Simulation summary

Formula, Symmetry, Theory, Electronic permittivity by r2SCAN
orthorhombic F6GeRb2, "Immm, no. 71", DFT (r2SCAN), 1.94
rhombohedral Ag3NO3Se, "R3c, no. 161", DFT (r2SCAN), 4.80